Calculated properties

At the a collision-limit estimate on ωB97M(2)//PBE0-D3(BJ) level, the gas-phase reaction CrCp(CO)2(NO) → CrCp(CO)2 + NO (remark: not checked against measurements; far from the other functionals) shows a log10 of an upper bound on the high-pressure rate constant in s⁻¹ (200 °C) of -25.3, a log10 of an upper bound on the high-pressure rate constant in s⁻¹ (300 °C) of -17.5 and a log10 of an upper bound on the high-pressure rate constant in s⁻¹ (400 °C) of -12.0.

At the ωB97M-V//r2SCAN+rVV10 level, the reaction Mo(CO)6 → Mo(CO)5* + CO at a full inhibitor layer of bis(dimethylamino)dimethylsilane (bound by SiMe2(NMe2)2 + H* → SiC4H12N* + C2H7N; 1.8 per nm²), less one molecule per cell, on non-crystalline Al2O3 with 7.2 surface OH groups per square nanometer (surface cell area 1.11 nm²) (remark: not checked against measurements; one patch of a glass that a learned potential made; the slab has a lower form) shows a reaction energy (from the separated reactants to the adsorbed products) of -0.52 eV and a reaction energy (from the separated reactants to the separated products) of -0.29 eV.

According to HSE06-D3(BJ)//r2SCAN+rVV10 with a ωB97M-V cluster correction, the etch step (*O)SiF3 + COF2(g) → *OCOF + SiF4(g) (COF2 breaking the last Si-O back bond; once the site has reacted with 1 HF) on α-quartz SiO2(0001) with 9.7 geminal silanols per nm² (1.44 nm² cell) (remark: r2SCAN+rVV10 missed its lab check on barriers) has an activation barrier (from the adsorbed state) of 2.97 eV, a transition-state energy (relative to the separated reactants) of 2.73 eV and a reverse barrier (from the adsorbed products) of 2.75 eV.

According to DFT (r2SCAN), magnesium- and tantalum-codoped wurtzite GaN, with 8.33% and 4.17% of cation sites occupied, respectively (cell and ions relaxed to zero stress, single Ga42Mg4Ta2N48 SQS cell) (remark: not checked against measurements) has a lattice constant a of 3.211 Å and a lattice constant c of 5.202 Å.